Sr4GaNbO8 (P2_1/c) by r2SCAN shifted to the HSE06 gap => lowest photon energy with direct absorption coefficient α_dir ≥ 1 μm⁻¹ 4.91 eV, calculated optical absorption onset relative to Eg 0.16 eV, lowest photon energy with direct absorption coefficient α_dir ≥ 10 μm⁻¹ 5.31 eV, direct optical absorption coefficient α at λ = 589 nm 0.00 per μm, theoretical maximum power conversion efficiency of a 0.5 μm thick solar cell from direct absorption 0.0 %
Li2CaHgCl6 (R3) by r2SCAN shifted to the HSE06 gap => lowest photon energy with direct absorption coefficient α_dir ≥ 1 μm⁻¹ 4.33 eV, calculated optical absorption onset relative to Eg 0.17 eV, lowest photon energy with direct absorption coefficient α_dir ≥ 10 μm⁻¹ 4.63 eV, direct optical absorption coefficient α at λ = 589 nm 0.00 per μm, theoretical maximum power conversion efficiency of a 0.5 μm thick solar cell from direct absorption 0.0 %
Cs2GeOSeS (C2/m) by r2SCAN+rVV10 shifted to the HSE06 gap => lowest photon energy with direct absorption coefficient α_dir ≥ 1 μm⁻¹ 3.91 eV, calculated optical absorption onset relative to Eg 0.30 eV, lowest photon energy with direct absorption coefficient α_dir ≥ 10 μm⁻¹ 4.37 eV, direct optical absorption coefficient α at λ = 589 nm 0.00 per μm, theoretical maximum power conversion efficiency of a 0.5 μm thick solar cell from direct absorption 0.1 %
RbP2IO8 (C2/m) by r2SCAN shifted to the HSE06 gap + spin-orbit coupling => lowest photon energy with direct absorption coefficient α_dir ≥ 1 μm⁻¹ 3.61 eV, calculated optical absorption onset relative to Eg 0.19 eV, lowest photon energy with direct absorption coefficient α_dir ≥ 10 μm⁻¹ 3.64 eV, direct optical absorption coefficient α at λ = 589 nm 0.00 per μm, theoretical maximum power conversion efficiency of a 0.5 μm thick solar cell from direct absorption 0.8 %
CsTlGeOS2 (C2/m) by r2SCAN+rVV10 shifted to the HSE06 gap => lowest photon energy with direct absorption coefficient α_dir ≥ 1 μm⁻¹ 3.63 eV, calculated optical absorption onset relative to Eg 0.18 eV, lowest photon energy with direct absorption coefficient α_dir ≥ 10 μm⁻¹ 4.06 eV, direct optical absorption coefficient α at λ = 589 nm 0.00 per μm, theoretical maximum power conversion efficiency of a 0.5 μm thick solar cell from direct absorption 0.8 %
C6H6NO5P (Fdd2) by r2SCAN+rVV10 shifted to the HSE06 gap => lowest photon energy with direct absorption coefficient α_dir ≥ 1 μm⁻¹ 4.74 eV, calculated optical absorption onset relative to Eg 0.03 eV, lowest photon energy with direct absorption coefficient α_dir ≥ 10 μm⁻¹ 4.98 eV, direct optical absorption coefficient α at λ = 589 nm 0.00 per μm, theoretical maximum power conversion efficiency of a 0.5 μm thick solar cell from direct absorption 0.0 %
Ca5Se4S (Immm) by r2SCAN+rVV10 shifted to the HSE06 gap => lowest photon energy with direct absorption coefficient α_dir ≥ 1 μm⁻¹ 3.93 eV, calculated optical absorption onset relative to Eg 0.94 eV, lowest photon energy with direct absorption coefficient α_dir ≥ 10 μm⁻¹ 4.05 eV, direct optical absorption coefficient α at λ = 589 nm 0.00 per μm, theoretical maximum power conversion efficiency of a 0.5 μm thick solar cell from direct absorption 0.1 %
C5H13NO (P212121) by r2SCAN+rVV10 shifted to the HSE06 gap => lowest photon energy with direct absorption coefficient α_dir ≥ 1 μm⁻¹ 7.07 eV, calculated optical absorption onset relative to Eg 0.08 eV, lowest photon energy with direct absorption coefficient α_dir ≥ 10 μm⁻¹ 7.49 eV, direct optical absorption coefficient α at λ = 589 nm 0.00 per μm, theoretical maximum power conversion efficiency of a 0.5 μm thick solar cell from direct absorption 0.0 %
C18H16FNO2 (P21) by r2SCAN+rVV10 shifted to the HSE06 gap => lowest photon energy with direct absorption coefficient α_dir ≥ 1 μm⁻¹ 3.86 eV, calculated optical absorption onset relative to Eg 0.01 eV, lowest photon energy with direct absorption coefficient α_dir ≥ 10 μm⁻¹ 3.86 eV, direct optical absorption coefficient α at λ = 589 nm 0.00 per μm, theoretical maximum power conversion efficiency of a 0.5 μm thick solar cell from direct absorption 0.1 %
BiMoO4Br (C2/m) by r2SCAN shifted to the HSE06 gap + spin-orbit coupling => lowest photon energy with direct absorption coefficient α_dir ≥ 1 μm⁻¹ 3.36 eV, calculated optical absorption onset relative to Eg 0.16 eV, lowest photon energy with direct absorption coefficient α_dir ≥ 10 μm⁻¹ 3.83 eV, direct optical absorption coefficient α at λ = 589 nm 0.00 per μm, theoretical maximum power conversion efficiency of a 0.5 μm thick solar cell from direct absorption 2.0 %
RbK2NaI4 (P2/m) by r2SCAN shifted to the HSE06 gap + spin-orbit coupling => lowest photon energy with direct absorption coefficient α_dir ≥ 1 μm⁻¹ 4.48 eV, calculated optical absorption onset relative to Eg 0.04 eV, lowest photon energy with direct absorption coefficient α_dir ≥ 10 μm⁻¹ 5.61 eV, direct optical absorption coefficient α at λ = 589 nm 0.00 per μm, theoretical maximum power conversion efficiency of a 0.5 μm thick solar cell from direct absorption 0.0 %
Na3MnSiO4(CO3) (P21/m) by r2SCAN+U shifted to the HSE06 gap => lowest photon energy with direct absorption coefficient α_dir ≥ 1 μm⁻¹ 3.55 eV, calculated optical absorption onset relative to Eg 0.19 eV, lowest photon energy with direct absorption coefficient α_dir ≥ 10 μm⁻¹ 4.42 eV, direct optical absorption coefficient α at λ = 589 nm 0.00 per μm, theoretical maximum power conversion efficiency of a 0.5 μm thick solar cell from direct absorption 1.0 %
CuGaCl4 (P-42c) by r2SCAN shifted to the HSE06 gap => lowest photon energy with direct absorption coefficient α_dir ≥ 1 μm⁻¹ 3.89 eV, calculated optical absorption onset relative to Eg 0.10 eV, lowest photon energy with direct absorption coefficient α_dir ≥ 10 μm⁻¹ 4.58 eV, direct optical absorption coefficient α at λ = 589 nm 0.00 per μm, theoretical maximum power conversion efficiency of a 0.5 μm thick solar cell from direct absorption 0.1 %
Fr3H2Br (P-3m1) by r2SCAN+rVV10 shifted to the HSE06 gap => lowest photon energy with direct absorption coefficient α_dir ≥ 1 μm⁻¹ 3.46 eV, calculated optical absorption onset relative to Eg 0.19 eV, lowest photon energy with direct absorption coefficient α_dir ≥ 10 μm⁻¹ 3.88 eV, direct optical absorption coefficient α at λ = 589 nm 0.00 per μm, theoretical maximum power conversion efficiency of a 0.5 μm thick solar cell from direct absorption 1.4 %
Na2PSe2S (C2/m) by r2SCAN+rVV10 shifted to the HSE06 gap => lowest photon energy with direct absorption coefficient α_dir ≥ 1 μm⁻¹ 3.54 eV, calculated optical absorption onset relative to Eg 0.65 eV, lowest photon energy with direct absorption coefficient α_dir ≥ 10 μm⁻¹ 3.94 eV, direct optical absorption coefficient α at λ = 589 nm 0.00 per μm, theoretical maximum power conversion efficiency of a 0.5 μm thick solar cell from direct absorption 1.0 %
scheelite-type NaIO4 by r2SCAN shifted to the HSE06 gap => lowest photon energy with direct absorption coefficient α_dir ≥ 1 μm⁻¹ 3.96 eV, calculated optical absorption onset relative to Eg 0.05 eV, lowest photon energy with direct absorption coefficient α_dir ≥ 10 μm⁻¹ 4.57 eV, direct optical absorption coefficient α at λ = 589 nm 0.00 per μm, theoretical maximum power conversion efficiency of a 0.5 μm thick solar cell from direct absorption 0.0 %
Ca4MgNi3Si8O24 (C2) by r2SCAN+U shifted to the HSE06 gap => lowest photon energy with direct absorption coefficient α_dir ≥ 1 μm⁻¹ 6.08 eV, calculated optical absorption onset relative to Eg 0.04 eV, lowest photon energy with direct absorption coefficient α_dir ≥ 10 μm⁻¹ 7.23 eV, direct optical absorption coefficient α at λ = 589 nm 0.00 per μm, theoretical maximum power conversion efficiency of a 0.5 μm thick solar cell from direct absorption 0.0 %
C11H12N2O (P2_1) by r2SCAN+rVV10 shifted to the HSE06 gap => lowest photon energy with direct absorption coefficient α_dir ≥ 1 μm⁻¹ 4.51 eV, calculated optical absorption onset relative to Eg 0.02 eV, lowest photon energy with direct absorption coefficient α_dir ≥ 10 μm⁻¹ 4.67 eV, direct optical absorption coefficient α at λ = 589 nm 0.00 per μm, theoretical maximum power conversion efficiency of a 0.5 μm thick solar cell from direct absorption 0.0 %
Rb4KReO6 (C2/m) by r2SCAN shifted to the HSE06 gap => lowest photon energy with direct absorption coefficient α_dir ≥ 1 μm⁻¹ 4.02 eV, calculated optical absorption onset relative to Eg 0.31 eV, lowest photon energy with direct absorption coefficient α_dir ≥ 10 μm⁻¹ 4.35 eV, direct optical absorption coefficient α at λ = 589 nm 0.00 per μm, theoretical maximum power conversion efficiency of a 0.5 μm thick solar cell from direct absorption 0.0 %
KPrP4O12 (C2/c) by r2SCAN shifted to the HSE06 gap (remark: 4f levels left out) => lowest photon energy with direct absorption coefficient α_dir ≥ 1 μm⁻¹ 7.92 eV, calculated optical absorption onset relative to Eg 0.51 eV, lowest photon energy with direct absorption coefficient α_dir ≥ 10 μm⁻¹ 8.56 eV, direct optical absorption coefficient α at λ = 589 nm 0.00 per μm, theoretical maximum power conversion efficiency of a 0.5 μm thick solar cell from direct absorption 0.0 %
Na2Se·5H2O (Cmcm) by r2SCAN+rVV10 shifted to the HSE06 gap => lowest photon energy with direct absorption coefficient α_dir ≥ 1 μm⁻¹ 4.39 eV, calculated optical absorption onset relative to Eg 0.06 eV, lowest photon energy with direct absorption coefficient α_dir ≥ 10 μm⁻¹ 5.06 eV, direct optical absorption coefficient α at λ = 589 nm 0.00 per μm, theoretical maximum power conversion efficiency of a 0.5 μm thick solar cell from direct absorption 0.0 %
Na6SnO5 (I4mm) by r2SCAN shifted to the HSE06 gap => lowest photon energy with direct absorption coefficient α_dir ≥ 1 μm⁻¹ 4.01 eV, calculated optical absorption onset relative to Eg 0.57 eV, lowest photon energy with direct absorption coefficient α_dir ≥ 10 μm⁻¹ 4.45 eV, direct optical absorption coefficient α at λ = 589 nm 0.00 per μm, theoretical maximum power conversion efficiency of a 0.5 μm thick solar cell from direct absorption 0.0 %
Zn(NH3)2(NH2)Br (P2_1/c) by r2SCAN+rVV10 shifted to the HSE06 gap => lowest photon energy with direct absorption coefficient α_dir ≥ 1 μm⁻¹ 5.25 eV, calculated optical absorption onset relative to Eg 0.09 eV, lowest photon energy with direct absorption coefficient α_dir ≥ 10 μm⁻¹ 6.12 eV, direct optical absorption coefficient α at λ = 589 nm 0.00 per μm, theoretical maximum power conversion efficiency of a 0.5 μm thick solar cell from direct absorption 0.0 %
C13H8Cu2N2O5 (C2/c) by r2SCAN+rVV10 shifted to the HSE06 gap => lowest photon energy with direct absorption coefficient α_dir ≥ 1 μm⁻¹ 3.78 eV, calculated optical absorption onset relative to Eg 0.06 eV, lowest photon energy with direct absorption coefficient α_dir ≥ 10 μm⁻¹ 4.33 eV, direct optical absorption coefficient α at λ = 589 nm 0.00 per μm, theoretical maximum power conversion efficiency of a 0.5 μm thick solar cell from direct absorption 0.3 %